Computed values

Calculations on Y6Ag5 in Immm with DFT-r2SCAN yield a density of states at the Fermi energy of 0.72 per eV per atom.
Calculations on YScIn in P63/mmc with DFT-r2SCAN yield a density of states at the Fermi energy of 0.93 per eV per atom.
Calculations on Ca4Au3Sn in R-3m with DFT-r2SCAN yield a density of states at the Fermi energy of 0.35 per eV per atom.
Calculations on Ca2Rh5GaGe2 in P4/mbm with DFT-r2SCAN yield a density of states at the Fermi energy of 0.34 per eV per atom.